Calculated properties

[r²SCAN] intermetallic GdNiIn5 (P4/mmm, #123): E_f = -0.39 eV/atom
[RPBE] erbium nickel silicide Er4Ni3Si (Pmm2, #25), (001) slab: DFT (RPBE) adsorption energy for N* = -0.95 eV
[HSE06+D3] KNbB2O6 (Pmn21, #31): atomic volume = 13.2 Å^3/atom
[r²SCAN] mercury cadmium oxide HgCd5O6 (C2/m, #12), interstitial Ga atom (Ga_i): Ga binding energy (one added atom) = -0.68 eV, change in cell volume induced by one extra gallium atom = 33.8 Å^3, net spin moment change of the simulation cell after inserting one gallium atom = 0.00 μB
[r²SCAN] scandium zirconium nitride ScZr3N4 (Pm-3m, #221), (100) slab: energy of hydrogen adsorption with the regularized-restored SCAN (r²SCAN) functional = -0.366 eV
[r²SCAN] Mg13In3 (P-6m2): atomic volume = 22.3 Å^3/atom
[DD-RSH-CAM with spin-orbit coupling] magnesium zinc tin selenide Mg3Zn12SnSe16 (I-4m2, #119): calculated energy gap = 1.20 eV
[r2SCAN+rVV10] ordered Mg0.8Cd0.2Se (R3m, #160): atomic volume = 26.5 Å^3/atom
[r²SCAN] beta-MgMoO4 (C2/m), (110) surface: specific surface energy = 0.32 J/m²
[r²SCAN] intermetallic Sc2MgAl5 (P4/mmm, #123): E_f = -0.42 eV/atom
[r²SCAN] sodium zirconium nitride Na2ZrN2 (P-3m1, #164): atomic volume = 17.4 Å^3/atom
[HSE] Cs4(TeO4)(SeO4) (P3m1, #156), without spin polarization: E_f = -1.40 eV/atom
[r²SCAN] intermetallic HfNi4Au (F-43m, #216), (110) slab, without spin polarization: specific surface energy = 2.42 J/m²
[a hydrogen-like model (on r2SCAN+rVV10's band mass)] luzonite-type In0.75Ga0.25As (P-43m, #215), As-site C (C_As) (remark: a hydrogen-like estimate): deepest-level depth for C = 0.03 eV, C acceptor binding energy measured from the VBM = 0.03 eV
[GGA-PBEsol] niobium cobalt germanide Nb2Co3Ge (P63/mmc, #194), (11-20) slab, without spin polarization: specific surface energy = 2.59 J/m²
[r2SCAN+U] lutetium molybdenum oxide LuMoO3 (Pnma, #62): ρ = 8.80 g/cc